First-principles data

[PET-OMat-S (machine-learned potential)] Ba2NiF6 (P-3m1): elastic stiffness constant C44 = 29.56 GPa, isotropic Poisson ratio (VRH) = 0.307, longitudinal sound velocity vl (polycrystalline) = 4.485 km s⁻¹, transverse elastic wave velocity in the polycrystal = 2.366 km s⁻¹, Debye temperature (elastic) = 319.5 K
[r2SCAN+rVV10] monoclinic H2MnPCO6 (C2/m), Pt_{Mn}, on 1 of 4 sublattice sites: total magnetization of the cell = 17 Bohr magnetons, largest single-site spin moment (m_max) = 4.465 Bohr magnetons
[SevenNet-l3i5 (machine-learned potential)] Ca3Lu4O9 (R3), neutral Lu vacancy (site 4 of 4), 32-atom cell, from the pure elements: defect formation enthalpy ΔHf = 12.73 eV
[AM05] Ba5Mg (P4/mmm): DOS within ~0.2 eV of EF = 1.190 states/eV per atom
[GGA-PBEsol] hexagonal La3CoGa3Sn2 (P-62m), (10-10)-oriented surface, 6.4 Å slab: DOS within ~0.2 eV of EF = 0.663 states/eV per atom
[r²SCAN] monoclinic Hf2Sn2S7Se (Pm), Vac_{S}[0] (site 6 of 7), 24-atom supercell, elemental reference states (remark: doubtful: it includes the strain energy of another functional's geometry): defect formation enthalpy ΔHf = 2.06 eV
[r2SCAN+D4] Bi2Sb2S3Te3 (P2/m): V/N = 30.1 A^3/atom
[SOGGA] trigonal ScHf2N3 (P-3m1), (10-10)-oriented surface, 8.2 Å slab: DOS within ~0.2 eV of EF = 0.356 states/eV per atom